First-principles data

[r2SCAN ΔSCF on r2SCAN+rVV10 geometries] Si0.5Ge0.5(100)-(2×1), with one H on each dimer atom, surface Si atom (bonded to 3 Ge, and to Si of the adsorbate; 0.1 Å above the adsorbate-free surface's top heavy atom) beside the adsorbed product of the step Si-H* + SiMe3(NMe2) → Si-SiMe3* + HNMe2, coverage 0.82 per nm² (remark: its lab check passed, but had no case like this; one random arrangement of the alloy; the product may have lower forms): Si 2p3/2 BE (vs. E_vac of the adsorbate-free surface, one-point calibration to experiment) = 103.82 eV, Si 2p3/2 relative binding energy (substrate line set to zero) = -0.13 eV, initial-state part of BE(Si 2p3/2) − BE(substrate Si 2p3/2) = -0.20 eV, relaxation contribution to the Si 2p3/2 chemical shift with respect to the substrate peak = 0.07 eV